First-principles data

Compound, Space group, Theory, Remark, Result
GaN/In0.1875Al0.1875Ga0.625N on GaN(10−10), -, HSE06 + spin-orbit coupling, -, electron barrier from GaN into In0.1875Al0.1875Ga0.625N -0.259 eV; calculated bandgap of GaN 3.22 eV; calculated bandgap of In0.1875Al0.1875Ga0.625N 2.97 eV
P63/mmc Ti2GaC(0001) on Fm-3m Au(111), -, r2SCAN+rVV10, -, ideal work of separation (W_sep) 4.27 J m-2; minimum interfacial distance 2.65 Å; contact potential difference Φ(Ti2GaC) − Φ(Au) -0.416 eV
TaAs2(100) [C2/m]/Si3N4(10-10) [P31c], -, r2SCAN+rVV10, this method failed a lab check: work of separation, ideal work of separation (W_sep) 2.01 J m-2
ZnO(11-20) [P6_3mc] covered by HfS3(001) [P2_1/m], -, r2SCAN+rVV10 with HSE06 band edges, -, hole barrier from HfS3 into ZnO -0.354 eV; electron barrier from ZnO into HfS3 -0.938 eV
Im-3m K(110) on F-43m AlP(110), -, r2SCAN+rVV10, -, minimum interfacial distance 3.27 Å; interface dipole (ID) -1.92 eV
GeSc5Te4, "I4/m, no. 87", r2SCAN+rVV10, -, density 5.50 g/cc; E_hull (compound itself excluded from the hull) 24 meV atom⁻¹; E_coh per atom 4.81 eV atom⁻¹; electronic density of states at the Fermi level N(EF) 0.61 per eV per atom
P21/m HfSe3(001) on Fm-3m BaO(100), -, r2SCAN+rVV10 with HSE06 band edges, -, hole barrier from HfSe3 into BaO -0.0439 eV; electron barrier from BaO into HfSe3 -2.44 eV
Cu(110) [Fm-3m]/Li3N(10-10) [P6/mmm], -, r2SCAN+rVV10, -, minimum interfacial distance 2.19 Å; interface dipole (ID) 3.06 eV
In0.125Al0.1875Ga0.6875As/Ge on Ge(110), -, HSE06 + spin-orbit coupling, -, hole barrier from In0.125Al0.1875Ga0.6875As into Ge -0.611 eV; calculated bandgap of In0.125Al0.1875Ga0.6875As 1.40 eV; calculated bandgap of Ge 0.716 eV
"Sr3V2O8(01-15) [R-3m]/AlGaAs2(100) [P-4m2] [zincblende (110)], coincidence cell 2", -, r2SCAN+rVV10, -, ideal work of separation (W_sep) 0.983 J m-2; minimum interfacial distance 1.83 Å; interface dipole (ID) -1.27 eV
CdMg2O3, "P-3m1, no. 164", r²SCAN, without LO-TO splitting, highest Γ-point phonon frequency 600 cm^-1
TiS2/ML WSSe (S side down) contact, -, r2SCAN+rVV10 with HSE06 band edges, "this method failed a lab check: a barrier's change between two contacts, against spectra", n-type barrier height 1.71 eV; p-type barrier height 0.219 eV
ScS(100) [Fm-3m]/CrSBr(001) [Pmmn], -, r2SCAN+rVV10, -, minimum interfacial distance 2.91 Å; interface dipole (ID) -2.50 eV
Cd8NaNi4, "I4/mmm, no. 139", r²SCAN, -, calculated electronic band gap 0.00 eV
Fm-3m TaN(100) on R-3m CaCN2(11-20), -, r2SCAN+rVV10 with HSE06 band edges, this method failed a lab check: a barrier's change between two metals on one substrate, n-type barrier height 1.31 eV; p-type barrier height 3.55 eV
Ni3Se2(10-11) [R32]/BaZrO3(100) [Pm-3m], -, r2SCAN+rVV10, -, minimum interfacial distance 2.08 Å; interface dipole (ID) 2.84 eV